{"formula": "pristine β-Si3N4(0001)", "case": "C atom (in C3H9Si; bonded to 3 H and Si, and to Si of the surface) of the adsorbed product of the step SiMe3(NMe2) → SiMe3* + NMe2*, coverage 0.67 per nm²", "xc": "HSE06 ΔSCF on r2SCAN+rVV10 geometries", "remark": "its lab check passed, but had no case like this; the surface is metastable, as it has a lower form; the product may have lower forms", "C 1s BE (vs. E_vac of the adsorbate-free surface, one-point calibration to experiment) [eV]": 290.44}
{"formula": "cluster of 4 Pt atoms on Co(0001)", "case": "lowest form found, unreacted with the surface", "xc": "RPBE", "remark": "the same calculation in r2SCAN+rVV10 missed its lab check; a larger cell may hold a lower, longer shape", "energy gain per atom on clustering of isolated adatoms (positive if clustering is favourable) [eV]": 0.25, "adatom detachment energy (one atom, final state an isolated adatom) [eV]": 0.19, "energy per atom above the bulk-metal reference [eV]": 0.19, "cohesive energy per atom of the adsorbed cluster, including its bonding to the surface, vs. free atoms (positive = bound) [eV]": 4.64, "fragmentation energy into adsorbed clusters of 2 and 2 atoms [eV]": 0.56}
{"formula": "cubic Laves phase Ir2La", "case": "r2SCAN structure", "xc": "PBEsol", "Sharvin conductance per unit area through the (001) plane [×10¹⁵ S/m²]": 0.257, "Sharvin conductance per unit area through the (110) plane [×10¹⁵ S/m²]": 0.238, "Sharvin conductance per unit area through the (111) plane [×10¹⁵ S/m²]": 0.238}
{"formula": "[1-100] symmetric tilt grain boundary with boundary plane (11-25) in hcp Ti", "xc": "LDA + Landauer transport", "remark": "the same calculation in r2SCAN missed its lab check; a lower structure may exist; may depend on the cell's size; its magnetic state is unsure", "spin-resolved specific resistance (spin up) [fΩ m²]": 6.90, "RA_↓ [fΩ m²]": 6.90}
{"formula": "bare Cu2O(111) surface", "case": "ordered monolayer of the alcohol C10H5F17O (R-OH → RO* + H*, R = 1H,1H,2H,2H-perfluorodecyl, H* on a surface anion)", "xc": "rev-vdW-DF2", "remark": "not checked against measurements; a non-stoichiometric surface may be more stable; a small difference, which magnifies errors; at one density or more, protons moved, so the layer isn't quite the equation's product; at one density or more, includes a rearrangement of the surface; at one density or more, the reference surface relaxed to a lower form", "ΔE_rxn per additional molecule for a coverage change from 1.61 to 2.15 nm⁻² (exothermic if negative) [eV]": -1.6}
{"formula": "rearranged form of amorphous SiO2 with F", "case": "one impact of a neutral 25 eV H atom, incident along the normal, aimed at a point 0.1 Å from the highest Si atom, on a line that passes 0.89 Å from F 0.8 Å above the top and 0.10 Å from Si 0.4 Å below the top, slab at 0 K", "xc": "r2SCAN molecular dynamics", "remark": "not checked against measurements; one trajectory, not a mean; a learned potential made the glass", "N_broken (slab bonds, final)": 0.00}
{"formula": "Sb substituting for Si at the coincidence interface of tetragonal MoSi2(110) with β-Si3N4(0001)", "case": "one solute atom per 0.53 nm², matched at 3:1 surface cells, rotated by 29.9°, Si3N4 strained by 3.1% and 2.8%", "xc": "PBEsol", "remark": "not checked against measurements; an idealized interface, with no sites tried inside the Si3N4", "energy change on moving the solute from a substitutional site in bulk MoSi2 to the most stable segregation site [eV]": -1.47}
{"formula": "C5H6(a) → C5H5(a) + H(a) on CoAl(110) (Al/Co-terminated)", "xc": "rev-vdW-DF2", "remark": "not checked against measurements", "reaction energy for separately adsorbed reactants and products [eV]": -0.09}
{"formula": "gas-phase oxidative addition Rh(C2H4)Cp + SiH2Cl2 → RhH(SiHCl2)(C2H4)Cp", "xc": "ωB97X-D3(BJ)", "d(Si–H) of the broken bond in the product [Å]": 2.17, "Si-H Mayer BO (cleaved bond, product)": 0.20, "product Rh-Si bond length (bond formed by the reaction) [Å]": 2.25, "Mayer bond order (MBO) of the newly formed Rh–Si bond in the product": 0.86, "product Rh-H bond length (bond formed by the reaction) [Å]": 1.56, "Mayer bond order (MBO) of the newly formed Rh–H bond in the product": 0.71}
{"formula": "amorphous multicomponent oxide with In, Ga and Zn cations in a mole ratio of 4:2:3", "case": "O atom (neighbours Ga at 1.82 Å (which has 4 O), Zn at 2.04 Å (3 O), In at 2.10 Å (5 O); 2.38 Å from the defect) at an O vacancy (charge +2; the missing O was bonded to 2 In, 1 Ga and 1 Zn; nearest metals Zn at 1.8 Å, Ga at 2.5 Å, In at 2.6 Å, In at 2.7 Å and Zn at 3.5 Å)", "xc": "r²SCAN", "remark": "such values missed their lab check; a learned potential made the glass; the structure isn't a minimum in HSE06", "¹⁷O quadrupole coupling C_Q (eQV_zz/h) [MHz]": 4.47, "electric field gradient asymmetry parameter": 0.15}
{"formula": "the gas-phase reaction Ti(C5Me5)(OMe)3 + H2 → Ti(C5Me5)H(OMe)2 + MeOH", "xc": "transition-state theory on ωB97M(2)//PBE0-D3(BJ)", "remark": "not checked against measurements", "decadic logarithm of the rate per molecule (s⁻¹) at T = 200 °C with 100 Pa of the co-reactant": -11.0, "decadic logarithm of the rate per molecule (s⁻¹) at T = 300 °C with 100 Pa of the co-reactant": -8.5, "decadic logarithm of the rate per molecule (s⁻¹) at T = 400 °C with 100 Pa of the co-reactant": -6.7}
{"formula": "amorphous In-Ga oxide (In:Ga = 1:5)", "case": "Ga atom (neighbours O at 1.82, 1.84, 1.86 and 1.91 Å; nearest metal Ga at 3.05 Å; 3.73 Å from the defect) at an O vacancy (charge +1; the missing O was bonded to 1 In and 2 Ga; nearest metals Ga at 1.6 Å, Ga at 1.7 Å, In at 2.6 Å, Ga at 3.3 Å and In at 3.7 Å)", "xc": "r²SCAN", "remark": "a learned potential made the glass; this form is never the stable one in HSE06", "s-like net spin within the atom's PAW radius [electrons]": 0.004, "p-projected spin density integrated over the atomic PAW sphere [electrons]": 0.005, "atomic d spin population ρd within the PAW radius [electrons]": 0.001}
{"formula": "amorphous InGaZnO4 bearing 6.9 OH groups per square nanometer", "case": "Si atom (in ClH2Si; bonded to 2 H and Cl, and to O of the surface) of reacted SiH2Cl2 (split into ClH2Si (on O) and Cl (on Ga)), coverage 0.86 per nm²", "xc": "HSE06 ΔSCF on r2SCAN+rVV10 geometries", "remark": "its lab check passed, but had no case like this; one small patch, and a learned potential made the glass; the surface is metastable, as it has a lower form; other products may be lower", "Si 2p3/2 BE (vs. E_vac of the adsorbate-free surface, one-point calibration to experiment) [eV]": 106.86}
{"formula": "GaN", "case": "S incorporated on the N sublattice, in the growth that favours it most, with chemical potentials relative to the elements of -1.28 eV for S and -1.03 eV for N", "xc": "r2SCAN with HSE06 band edges + a hydrogenic model with r2SCAN's band mass", "remark": "not converged with the cell's size; not checked against measurements", "E_f(q = 0, EF = E_VBM) [eV]": 2.42}
{"formula": "gas-phase dissociative electron attachment e⁻ + SiF(OMe) → Si(OMe) + F⁻", "xc": "r2SCAN-D4//ωB97X-D3(BJ)", "remark": "not checked against measurements", "thermochemical reaction threshold ΔE(0 K) [eV]": 3.13}
{"formula": "bilayer of H-MoSTe (Te-Mo-S from the bottom) on MoSe2 sliding from AbA BaB to AbA CbC stacking", "case": "sites lettered from the bottom, anions in capitals, strained to a common lattice", "xc": "HSE06-D3(BJ) on r2SCAN+rVV10 geometries", "remark": "not checked against measurements", "change in the vacuum-to-vacuum electric potential difference, top minus bottom [mV]": 17.2, "switchable out-of-plane polarization P_2D (half the absolute change in dipole per area) [pC/m]": 0.076}
{"formula": "C15 YIr2", "sg": "Fd-3m", "case": "r2SCAN structure", "xc": "PBEsol + Boltzmann transport with a constant relaxation time", "remark": "the same calculation in r2SCAN missed its lab check on Hall coefficients for a constant mean free path; the mean Hall coefficient's sign depends on the scattering that is assumed", "ordinary Hall effect (OHE) coefficient at 295 K (weak field, negative for electrons) [×10⁻¹⁰ m³/C]": -3.29}
{"formula": "gas-phase reaction e + Pt(PF3)2 → PF3⁺ + Pt(PF3) + 2e", "xc": "B2GP-PLYP-D3(BJ)//ωB97X-D3(BJ)", "remark": "not checked against measurements", "thermochemical reaction threshold ΔE(0 K) [eV]": 13.21}
{"formula": "otherwise H-terminated Si0.75Ge0.25(001)-(2×1)", "case": "reaction Si2H6(g) → SiH3* + SiH3* (dissociative adsorption) at the two atoms of one dimer (bare Si and bare Si), 2.41 nm² cell", "xc": "RPBE//r2SCAN+rVV10", "remark": "r2SCAN+rVV10 missed its lab check on barriers; one random arrangement of the alloy", "activation energy from the adsorbed state [eV]": 0.67, "transition state energy with respect to the isolated reactants [eV]": 0.82, "reverse reaction barrier [eV]": 2.71, "energetic span δE, max(Ej − Ei) with state j after state i [eV]": 0.82}
{"formula": "polar orthorhombic (Pca21) Hf0.5Zr0.5O2 with Ge on 9.38% of the cation sites", "case": "stress-free, one quasi-random Zr15Hf14Ge3O64 cell, single domain, axis 1 the long one and 3 along the polarization as counted from fluorite", "xc": "PBEsol", "remark": "not checked against measurements", "elastic constant C11 [GPa]": 288, "elastic constant C22 [GPa]": 371, "elastic constant C33 [GPa]": 379, "elastic constant C23 [GPa]": 135, "elastic constant C13 [GPa]": 95, "elastic constant C12 [GPa]": 118}
{"formula": "gaseous W(C6H6)(CO)3⁻", "case": "doublet, anion of: (benzene)tricarbonyltungsten", "xc": "ωB97X-D3(BJ)", "ρ_spin per CO ligand (Hirshfeld)": 0.03}
{"formula": "rutile GeO2", "sg": "P42/mnm", "case": "N on O's site, charge 0, spin 1/2, about C2v symmetry, nucleus: Ge with 5 O at 1.86 to 1.92 Å and 1 N at 1.91 Å, 1.91 Å from the atom with the most spin, mean of 2 alike", "xc": "r2SCAN on HSE06 geometries", "remark": "the isotropic part lacks core polarization", "⁷³Ge isotropic HF parameter a [MHz]": 18.7, "uniaxial part (A∥ − A_iso)/2 of the Ge-73 hyperfine tensor [MHz]": 0.55}
{"formula": "amorphous Ga-Zn oxide (Ga:Zn = 5:1)", "case": "O atom (bonded to 3 Ga and 1 Zn; to 2 Ga and 1 Zn without the defect; 2.98 Å from the defect) at interstitial H (charge -1; as a hydroxyl; nearest metals Ga at 2.3 Å, Zn at 2.4 Å, Ga at 2.5 Å, Ga at 2.6 Å and Ga at 2.7 Å)", "xc": "LAK on r2SCAN geometries", "remark": "such values missed their lab check; a learned potential made the glass; metals trap two of the electrons, and in HSE06 such forms are almost never as stable as charge +1; includes a lasting rearrangement of the glass; the sign means little, as η is near 1", "¹⁷O quadrupole coupling C_Q (eQV_zz/h) [MHz]": -1.47}
{"formula": "amorphous Al2O3 surface bearing 7.2 OH groups per nm²", "case": "reaction O-H* + PCl3 → O-PCl2* + HCl, 1.11 nm² cell", "xc": "HSE06-D3(BJ)//r2SCAN+rVV10", "remark": "r2SCAN+rVV10 missed its lab check on barriers; a lower path may exist; includes a surface proton's move; one patch of a glass that a learned potential made; other bonds change too; the slab has a lower form", "activation barrier from the adsorbed state [eV]": 0.85}